Computed values

amorphous In-Zn-O with In:Zn = 1:2, nearest metal to an H on metal at an O vacancy holding one H (charge +1)
functional: LAK ΔSCF on r2SCAN geometries
remark: not checked against measurements; a learned potential made the glass; some sites include a lasting rearrangement of the glass
1-standard-deviation spread of the Zn 2p XPS chemical shift over the 5 sites at which that atom is zinc: 0.20 eV

bare TiN(100), surface Ti atom (bonded to 5 N, and to C of the adsorbate; level with the adsorbate-free surface's top heavy atom) beside intact adsorbed MeCHO, coverage 0.86 per nm²
functional: r2SCAN+rVV10
Ti-N bond length (min): 2.12 Å
longest Ti–N bond length: 2.18 Å
bond length between surface Ti and adsorbate C: 2.24 Å

RuAl (Pm3̄m)
functional: RPBE on rescaled r2SCAN geometries
remark: not checked against measurements
bulk ballistic G/A along [001] (T = 300 K): 1.24 ×10¹⁵ S/m²

CH₂NCH(ads) on CoAl(110) with Al/Co termination
functional: rev-vdW-DF2
remark: this method missed its lab check
reaction energy to form it from the gases CH₄, NH₃ and H₂: 2.30 eV

amorphous In-Ga-Zn oxide (In:Ga:Zn = 1:3:2), O atom (bonded to 1 In and 2 Ga; 3.97 Å from the defect) at an O vacancy holding two H (charge +2; as one H on metal and a hydroxyl; the missing O was bonded to 1 Ga and 3 Zn; nearest metals Ga at 1.7 Å, Zn at 2.1 Å, Zn at 2.2 Å, Zn at 2.7 Å and Ga at 3.0 Å)
functional: LAK on r2SCAN geometries
remark: such values missed their lab check; a learned potential made the glass; includes a lasting rearrangement of the glass
oxygen-17 quadrupolar coupling C_Q: 5.34 MHz

atomic I adsorbed on Si-terminated CoSi2(111) precovered with 6.3 I per nm², 1.12 nm² surface supercell
functional: r2SCAN+rVV10//rev-vdW-DF2
remark: the same calculation in rev-vdW-DF2 missed its lab check on clean surfaces
ΔE_ads (negative for stable adsorption): -2.14 eV
change in adsorbate binding energy from the clean surface (positive = weakened, negative = strengthened): 0.49 eV

COOH* → CO* + OH* on Al-terminated γ-TiAl(110)
functional: optB88-vdW//rev-vdW-DF2
remark: the same calculation in rev-vdW-DF2 missed its lab check
activation energy from the adsorbed reactant: 0.03 eV

reaction tmm* → CH2C(CH)CH2* + H* on Ru/Si-terminated CsCl-type RuSi(110), tmm: trimethylenemethane
functional: harmonic transition-state theory on rev-vdW-DF2
remark: this method missed its lab check on barriers
decadic logarithm of the forward rate coefficient in s⁻¹ at 200 °C: 2.5
decadic logarithm of the forward rate coefficient in s⁻¹ at 300 °C: 4.3
decadic logarithm of the forward rate coefficient in s⁻¹ at 400 °C: 5.5
log10(k_rev/s⁻¹) at 300 °C, per site at unit coverages: 8.3